DFT results

La2RhIrAs2O2 (space group P-4m2)
functional: HSE06 hybrid DFT
computed band gap with spin-orbit coupling: 0.00 eV

SrMgAu2Ga2 (space group P-3m1)
functional: r2SCAN meta-GGA
computed band gap with spin-orbit coupling: 0.00 eV

La8Pd5Pt (space group I-4)
functional: r2SCAN meta-GGA
computed band gap with spin-orbit coupling: 0.00 eV

Sr2NiAuN (space group P4/mmm)
functional: HSE06 hybrid DFT
computed band gap with spin-orbit coupling: 0.00 eV